| compound | case | functional | remark | oxygen-17 quadrupolar coupling C_Q [MHz] |
|---|---|---|---|---|
| amorphous InGaZnO4 of low density (4.75 g/cm³) | O atom (bonded to 2 In and 1 Ga; 2.93 Å from the defect) at interstitial H (charge -1; as H on metal; nearest metals In at 1.9 Å, In at 1.9 Å, Ga at 3.2 Å, Ga at 3.2 Å and Zn at 3.3 Å) | HSE06 on r2SCAN geometries | such values missed their lab check; a learned potential made the glass; usually not the lowest form at this charge; includes a lasting rearrangement of the glass; the sign means little, as η is near 1 | 5.18 |